1. a-In–Ga–Zn–O with cation ratio In:Ga:Zn = 2:1:1, Ga atom (bonded to 4 O; 3.22 Å from the defect) at an O vacancy holding one H (charge -1; as H on metal; the missing O was bonded to 2 Ga and 1 Zn; nearest metals Ga at 1.7 Å, Ga at 1.9 Å, Zn at 2.4 Å, Ga at 2.6 Å and Ga at 3.7 Å): LAK on r2SCAN geometries (remark: such values missed their lab check; a learned potential made the glass; the structure isn't a minimum in HSE06; metals trap two of the electrons, and in HSE06 such forms are almost never as stable as charge +1) quadrupole coupling C_Q of ⁷¹Ga -17.6 MHz
2. AuClTe$_{2}$ (space group Cmcm), r2SCAN structure, axes a < c < b: LAK + Boltzmann transport with a constant relaxation time (remark: the same calculation in r2SCAN missed its lab check on Hall coefficients for a constant mean free path; without dispersion, so weakly bound layers or chains may lie too far apart; its Fermi surface is small, so slight doping could change this greatly; a component's sign depends on the scattering that is assumed; so anisotropic that a polycrystal's value can lie far from the mean; numerically unsure, as it hardly conducts in one direction) ordinary weak-field Hall coefficient at 295 K (negative if electron-like) (field along a) -332 ×10⁻¹⁰ m³/C, ordinary weak-field Hall coefficient at 295 K (negative if electron-like) (field along b) 361 ×10⁻¹⁰ m³/C, ordinary weak-field Hall coefficient at 295 K (negative if electron-like) (field along c) 219 ×10⁻¹⁰ m³/C, ordinary weak-field Hall coefficient at 295 K (negative if electron-like) (averaged over directions) 82.6 ×10⁻¹⁰ m³/C
3. amorphous HfO<sub>2</sub> surface bearing 6.7 OH groups per nm², reaction [C5H7O2]* + HfCp(NMe2)3 → NMe2* + [C5H7O2]Hf(C5H5)(NMe2)2* (HfCp(NMe2)3 = (cyclopentadienyl)tris(dimethylamido)hafnium) at a full inhibitor layer of acetylacetone (enol) (bound by Hacac + OH* → C5H7O2* + H2O; 3.3 per nm²), 1.19 nm² cell, gas at 10 Pa: transition-state theory on optB88-vdW//r2SCAN+rVV10 (remark: not checked against measurements; a higher saddle may lie on the way; from a constrained structure, not a true saddle; one patch of a glass that a learned potential made; the product can fall back, so it assumes a further step that takes 1 s; with estimated vibrations) log10 of the net rate per site in s⁻¹, ignoring competing reactions (150 °C) -22.7, log10 of the net rate per site in s⁻¹, ignoring competing reactions (250 °C) -21.9, log10 of the net rate per site in s⁻¹, ignoring competing reactions (350 °C) -21.7
4. Be,O-codoped wurtzite AlN with 2.08% of the cation sites occupied by Be and 2.08% of the anion sites by O, stress-free, one quasi-random Al47BeN47O cell, uniform polarization reversal through the layered hexagonal structure: HSE06 on r2SCAN+rVV10 geometries computed band gap (at the transition state) 4.67 eV
5. a-In–Ga–Zn–O with cation ratio In:Ga:Zn = 3:1:2, H on metal at interstitial H (charge -1): r²SCAN (remark: such values missed their lab check, which had only other elements; a learned potential made the glass; some sites aren't minima in HSE06; some sites include a lasting rearrangement of the glass; most sites probably have a lower form) size of the quadrupole coupling C_Q of ²H (mean over 22 sites) 0.059 MHz, size of the quadrupole coupling C_Q of ²H (lowest of 22 sites) 0.026 MHz, size of the quadrupole coupling C_Q of ²H (highest of 22 sites) 0.078 MHz, scatter (1σ) of the size of the quadrupole coupling C_Q of ²H (over 22 sites) 0.013 MHz, size of the quadrupole coupling C_Q of ²H (mean over the 3 sites where it's bonded to 1 In) 0.058 MHz, size of the quadrupole coupling C_Q of ²H (mean over the 4 sites where it's bonded to 1 In and 1 Ga) 0.067 MHz
6. transfer of one CH<sub>3</sub> group from adsorbed Al(Me-amd)(CH<sub>3</sub>)<sub>2</sub> to the Al/Ir-terminated IrAl(110) surface to leave adsorbed Al(Me-amd)(CH<sub>3</sub>), Me-amd: N,N'-dimethylacetamidinate: optB88-vdW//rev-vdW-DF2 (remark: this method puts whole depositions too far uphill) reaction energy (each species adsorbed separately) -0.43 eV
7. initially bare RuAl(110), after adsorbing 12.0 F per nm², reaction HF(g) → F(surface) + 1/2 H2(g), 1.00 nm² cell: rev-vdW-DF2//r2SCAN+rVV10 (remark: r2SCAN+rVV10 missed its lab check; a rebuilt layer, which a real surface needn't reach; r2SCAN+rVV10's magnetism here may be an artefact) mean reaction energy (from zero up to this coverage) -1.37 eV
8. SiF<sub>3</sub>(a) → SiF<sub>2</sub>(a) + F(a) on the Ir(211) facet: harmonic transition-state theory on rev-vdW-DF2 (remark: this method missed its lab check on barriers) log10 of the forward rate constant in s⁻¹ (200 °C) 1.7, log10 of the forward rate constant in s⁻¹ (300 °C) 3.6, log10 of the forward rate constant in s⁻¹ (400 °C) 4.9, log10 of the backward rate constant in s⁻¹ (300 °C, per site at unit coverages) 7.2
9. the gas-phase dissociative electron attachment e⁻ + SH(OEt) → S(OEt)⁻ + H: ωB97M-V//ωB97X-D3(BJ) (remark: not checked against measurements) thermochemical threshold energy at 0 K 1.59 eV
10. β-Si3N4(0001) with 6.0 NH2 and 6.0 NH per nm², after adsorbing 2.7 HF per nm², removal of one surface atom as NH3(g), 1.50 nm² cell: rev-vdW-DF2//r2SCAN+rVV10 (remark: not checked against measurements; an upper bound) removal energy (at the easiest site found, with any ligands taken from the surface) 0.54 eV
11. NH<sub>3</sub> on clean TiN(100), coverage 0.86 per nm², intact: vdW-DF2 shortest bond from adsorbate N to surface Ti 2.35 Å
12. P21/c monoclinic phase of Hf<sub>0.5</sub>Zr<sub>0.5</sub>O<sub>2</sub> with Lu dopants on 3.12% of cation sites and Ta co-dopants on 3.12%, stress-free, one quasi-random Hf15Zr15LuTaO64 cell: PBEsol (remark: not checked against measurements) energy relative to the polar Pca21 phase -54.7 meV per formula unit
13. NaCl (space group Fm-3m), cleavage on the (110) plane, cut between atomic planes 1.98 Å apart, with Na and Cl outermost on both sides: r²SCAN (remark: on a k-mesh that may miss the band edges) computed band gap (rigidly separated, far apart) 4.98 eV
14. Si–O bond scission by the HF<sub>2</sub>⁻ ion in water for the SiH<sub>2</sub>(OH)–OSiH<sub>3</sub> cluster model of hydrogen silsesquioxane (HSQ), 3 further explicit waters, etchant at 1 mol/L, associative path: DLPNO-CCSD(T)/CBS//B3LYP-D4 plus ωB97M-V/SMD solvation (remark: this method missed its lab check) Gibbs energy barrier at 25 °C (largest rise from the reactants or any minimum reached first) 45.8 kJ/mol, log10 of the Eyring rate per bond in s⁻¹ (25 °C, 1 mol/L of etchant) 4.8
15. zincblende Ge<sub>0.5</sub>Si<sub>0.5</sub>, C interstitial defect: HSE06 distance from the C atom to its nearest neighbour, Si (charge +1) 1.82 Å, distance from the C atom to its nearest neighbour, Si (charge 0) 1.77 Å, distance from the C atom to its nearest neighbour, Si (charge -1) 1.77 Å
16. monoclinic ZrO<sub>2</sub>, Ta interstitial defect, in the growth that favours it most, with chemical potentials relative to the elements of 0 eV for Ta: r2SCAN with HSE06 band edges (remark: a lower state may be missing; an unsure finite-size correction; not checked against measurements) formation energy with Fermi level at valence band top (charge +5) -11.49 eV, formation energy with Fermi level at valence band top (charge +4) -9.22 eV, formation energy with Fermi level in mid gap 1.19 eV
17. a-InGaZnO<sub>4</sub>, O atom (bonded to 1 In, 1 Ga and 2 Zn; 2.42 Å from the defect) at an O vacancy holding one H (charge -1; as H on metal; the missing O was bonded to 2 In and 1 Zn; nearest metals In at 2.0 Å, In at 2.1 Å, Zn at 2.4 Å, Ga at 2.8 Å and Ga at 2.9 Å): LAK on r2SCAN geometries (remark: such values missed their lab check; a learned potential made the glass; metals trap two of the electrons, and in HSE06 such forms are almost never as stable as charge +1) quadrupole coupling C_Q of ¹⁷O 2.64 MHz
18. 2-electron reduction of [AuCl<sub>2</sub>(H<sub>2</sub>O)<sub>2</sub>]⁺ to [AuCl<sub>2</sub>]⁻ and 2 H<sub>2</sub>O in aqueous solution: ωB97M-V/C-PCM//B3LYP-D4 with no outer waters and a literature proton hydration energy (remark: the same calculation in ωB97M-V/SMD missed its lab check) standard reduction potential vs SHE 2.05 V
19. gas-phase reaction ZrCp(NMe2)3 + NH3 → ZrCp(NH2)(NMe2)2 + HNMe2: r2SCAN-D4//PBE0-D3(BJ) (remark: not checked against measurements; the barrier from the reactants' complex may be much higher) activation enthalpy at 298 K (one step, from separated reactants) 16.5 kJ/mol
20. gas-phase dissociation SnH2(tBu) → SnH2 + tBu: PBE0-D3(BJ)//ωB97X-D3(BJ) (remark: not checked against measurements) bond dissociation energy at 0 K 1.29 eV
21. In-Ga-O in the amorphous phase (In:Ga at. ratio 3:1), In atom (bonded to 5 O; 3.31 Å from the defect) at an O vacancy holding two H (charge 0; as two H on metals; the missing O was bonded to 2 In and 2 Ga; nearest metals Ga at 2.1 Å, In at 2.1 Å, Ga at 2.2 Å, In at 2.5 Å and Ga at 3.3 Å): r²SCAN (remark: not checked against measurements; a learned potential made the glass; with the core hole its sign may differ) initial-state In 1s binding-energy shift (relative to its element's mean in the defect-free film) -0.06 eV, initial-state In 1s binding-energy shift (relative to the same atom without the defect) 0.04 eV
22. gaseous RuO2H2, name: dihydridodioxoruthenium: binary-encounter-Bethe (BEB) theory on Hartree-Fock orbitals with an ωB97M-V threshold (remark: not checked against measurements; its ionization threshold is unsure; Hartree-Fock's electronic state may differ from DFT's) total electron-impact ionization cross section at 100 eV 7.31 Å², total electron-impact ionization cross section at 200 eV 6.32 Å², total electron-impact ionization cross section at 500 eV 3.98 Å², total electron-impact ionization cross section at 1000 eV 2.49 Å²
23. Ga2O3 (space group C2/m), β-gallia-type structure, axes b < c < a, β = 104°, in biaxial tension in (010), equal strains in the plane, free along its normal: PBEsol (remark: not checked against measurements; in r2SCAN an instability sets in before the peak) ideal biaxial strength (first peak of the true stress) 22.0 GPa, engineering biaxial strain at the peak stress 9.5 %
24. SiF3I adsorbed on Si-terminated NbSi2(10-12): detailed balance with unit sticking on optB88-vdW//rev-vdW-DF2 (remark: the same calculation in rev-vdW-DF2 missed its lab check on binding energies) log10 of the desorption rate constant in s⁻¹ (200 °C) 12.5, log10 of the desorption rate constant in s⁻¹ (300 °C) 13.0, log10 of the desorption rate constant in s⁻¹ (400 °C) 13.3